Formula, Symmetry, Functional, Result
Co3Zr4Ge, "Pm, monoclinic", r2SCAN meta-GGA, nearest neighbours (Co–Ge) 2.58 Å; nearest neighbours (Zr–Co) 2.63 Å
ThFeBr, "P-3m1, trigonal", r²SCAN+rVV10, nearest neighbours (Fe–Fe) 2.39 Å; nearest neighbours (Fe–Th) 2.90 Å; nearest neighbours (Th–Br) 3.13 Å